Calculated properties

harmonic transition-state theory on rev-vdW-DF2 run on reaction Ru(chd)(CO)3* → Ru(chd)(CO)2* + CO* on Al/Ru-terminated RuAl(110), chd: 1,3-cyclohexadiene (remark: this method missed its lab check on barriers; the barrier may be too low, as DFT didn't follow the whole path) finished: log10 of the forward rate constant in s⁻¹ (200 °C) = 10.5, log10 of the forward rate constant in s⁻¹ (300 °C) = 11.0, log10 of the forward rate constant in s⁻¹ (400 °C) = 11.3, log10 of the backward rate constant in s⁻¹ (300 °C, per site at unit coverages) = 2.9, log10 of the reaction probability per collision from the gas (300 °C) = 0.0
rev-vdW-DF2 run on outward diffusion of F at the Ti(0001) surface, 1.9 F atoms/nm², from its most stable site up to 2.15 Å deep to that on the surface (remark: not checked against measurements; magnetic, but relaxed without spin) finished: overall barrier (without zero-point energy) = 0.19 eV, zero-point correction to the barrier = -0.02 eV, rate prefactor (300 °C) = 6.7e+12 s⁻¹
PBE0-D3(BJ)/SMD//B3LYP-D4 run on wet-etch step in which aqueous HF2⁻ breaks the Zr-O bond of the ZrO2 cluster model Zr(OH)F2-OZr(OH)3, 3 further explicit waters, etchant at 1 mol/L, a path on which the metal first binds the new group (remark: this method missed its lab check; includes the metal's uptake of water; the metal may hold too few waters; forms with a further bridge, which can be much lower, were left out) finished: Gibbs energy of the product complex relative to the separated reactants (25 °C) = -122.5 kJ/mol
r2SCAN-D4//ωB97X-D3(BJ) run on GaBrF2···BBr2F product complex formed by gas-phase ligand exchange between GaF3 and BBr3, singlet (remark: not checked against measurements) finished: enthalpy at 298 K relative to the separated reactants = -139.6 kJ/mol